Simulation summary

We ran transition-state theory on ωB97M(2)//PBE0-D3(BJ) on the gas-phase reaction SiMeCl3 + H2O → SiCl3(OH) + CH4 (remark: not checked against measurements; the barrier from the reactants' complex may be much higher) and found that its log10(k_obs/s⁻¹) under pseudo-first-order conditions, 100 Pa co-reactant, 200 °C is -19.2, its log10(k_obs/s⁻¹) under pseudo-first-order conditions, 100 Pa co-reactant, 300 °C is -15.4 and its log10(k_obs/s⁻¹) under pseudo-first-order conditions, 100 Pa co-reactant, 400 °C is -12.8.
We ran hybrid DFT (HSE06) on B hopping between interstitial positions in cubic diamond (carbon) (path: the lowest for long-range travel, charge +1) (remark: a rival form or path lies close; the same calculation in r2SCAN missed its lab check) and found that its lowest eigenvalue of the saddle-point elastic dipole tensor relative to the orientation-averaged ground state (positive for lattice expansion) is -18.6 eV, its intermediate principal value of the saddle-point elastic dipole tensor relative to the orientation-averaged ground state (positive = expansive) is -17.0 eV and its largest principal value of the saddle-point elastic dipole tensor relative to the orientationally averaged ground-state dipole tensor (positive for lattice expansion) is 23.5 eV.